First-principles data

formula & system & functional & remark & quadrupole coupling C_Q of ¹⁷O [MHz] & field-gradient asymmetry η \\
\hline
low-density non-crystalline InGaZnO4 (mass density 5.24 g/cm³) & O atom (bonded to 1 In, 1 Ga and 2 Zn; 2.89 Å from the defect) at interstitial H (charge -1; as H on metal; nearest metals Zn at 1.7 Å, Zn at 1.8 Å, Zn at 2.9 Å, In at 3.0 Å and Ga at 3.6 Å) & DFT-r2SCAN & such values missed their lab check; a learned potential made the glass; usually not the lowest form at this charge; includes a lasting rearrangement of the glass & -2.00 & 0.78 \\